## BiCaBaBr in R-3m
DFT-PBEsol results
conduction-band effective mass: 0.64 m0

## RuRbKS2Cl4 in I-4m2
DFT-PBEsol results
conduction-band effective mass: 0.81 m0

## Sr3STe2 in P-3m1
DFT-r2SCAN results
conduction-band effective mass: 0.38 m0

## RhKSSe in R3m
DFT-r2SCAN results
conduction-band effective mass: 0.41 m0

## AlInSc3N5 in Imm2
DFT-PBEsol results
remark: doubtful
conduction-band effective mass: 0.39 m0

## SrYAgSe3 in Cmcm
DFT-PBEsol results
conduction-band effective mass: 0.73 m0

## TaScO4 in I-4m2
DFT-r2SCAN results
conduction-band effective mass: 0.52 m0

## RhNaTe2 in P-3m1
LAK results
conduction-band effective mass: 0.25 m0

## In2CaCl4 in C2/m
rVV10 results
conduction-band effective mass: 0.66 m0

## Sc2SnSe4 in R-3m
r2SCAN+rVV10 results
conduction-band effective mass: 1.00 m0

## LiBa2O2Br in R-3m
DFT-r2SCAN results
conduction-band effective mass: 0.51 m0

## SrPb2S3 in Immm
r2SCAN+rVV10 results
remark: doubtful
conduction-band effective mass: 0.27 m0

## PbZrBa2O6 in Fm-3m
LDA (VWN) results
conduction-band effective mass: 0.38 m0

## HfSnGe2O7 in C2
DFT-PBEsol results
conduction-band effective mass: 1.78 m0

## ScHgRbF6 in P312
N12 results
conduction-band effective mass: 1.08 m0

## Cs2PtCl2Br2 in Pmm2
TPSS results
remark: doubtful
conduction-band effective mass: 1.09 m0

## Cd3Be2Se5 in R3m
DFT-PBEsol results
conduction-band effective mass: 0.11 m0

## W3Te4S2 in P1
rVV10 results
remark: doubtful
conduction-band effective mass: 0.72 m0

## Bi3SbSeTe5 in Cm
r2SCAN+D3(BJ) results
conduction-band effective mass: 0.12 m0

## PtLaAsO6 in P312
DFT-HSE06 results
remark: doubtful
conduction-band effective mass: 3.27 m0

## PbMg2GeP4 in I-4
DFT-HSE06 results
conduction-band effective mass: 0.39 m0

## CdMgSi2P4 in I-4
MS-B86bl results
conduction-band effective mass: 0.39 m0

## TaCuAg2Te4 in P-42m
DFT-r2SCAN results
conduction-band effective mass: 1.03 m0

## Mg4ZnS4Se in R3m
TASK results
conduction-band effective mass: 0.27 m0

## Mg7BaO8 in P-6m2
AM05 results
conduction-band effective mass: 0.27 m0

## AgLuSrSe3 in Cmcm
BEEF-vdW results
conduction-band effective mass: 0.63 m0

## Mg2SeS3 in Pm
DFT-HSE06 results
conduction-band effective mass: 0.31 m0

## Y2O2BrI in P4mm
DFT (LDA) results
remark: doubtful
conduction-band effective mass: 0.50 m0

## PbMg2SiAs4 in I-4
DFT-PBEsol results
remark: doubtful
conduction-band effective mass: 0.07 m0

## Na2LaBiTe3S in Pm
DFT-PBEsol results
conduction-band effective mass: 0.25 m0

## MgAg2SiS4 in I-4
DFT-PBEsol results
conduction-band effective mass: 0.22 m0

## KIF2 in P63/mmc
vdW-DF3-opt1 results
conduction-band effective mass: 0.82 m0